{"formula": "TiAlC2 (titanium aluminum carbide)", "sg": "P4/mmm", "case": "at the lattice parameters of HfAlC2", "xc": "PBEsol", "density of states within about 0.2 eV of the Fermi level [states/eV per atom]": 0.558, "mean Fermi velocity [10⁵ m/s]": 4.181, "Drude plasma energy (mean over directions) [eV]": 5.138, "Drude plasma energy (in the basal plane) [eV]": 4.935, "Drude plasma energy (along c) [eV]": 5.522, "resistivity times mean free path, ρλ (mean over directions) [10⁻¹⁶ Ω m²]": 8.717}
{"formula": "Mg-Y-Sc-Pt compound MgYScPt2", "sg": "I-4m2", "case": "(001) biaxial strain, ε = +1.5%", "xc": "PBEsol", "density of states within about 0.2 eV of the Fermi level [states/eV per atom]": 0.724, "energy relative to the unstrained cell [meV/atom]": 3.692, "mean in-plane stress, positive in tension [GPa]": 1.827}
{"formula": "A15 V3Ir", "sg": "Pm-3n", "case": "+2.25% [001]/[110] shear strain", "xc": "rev-vdW-DF2", "density of states within about 0.2 eV of the Fermi level [states/eV per atom]": 0.671, "energy relative to the unstrained cell [meV/atom]": 2.173, "shear stress [GPa]": 2.318}
{"formula": "Ba2CoAuN (barium cobalt gold nitride)", "sg": "P4/mmm", "case": "at 1.5 gigapascals", "xc": "LDA", "density of states within about 0.2 eV of the Fermi level [states/eV per atom]": 0.426}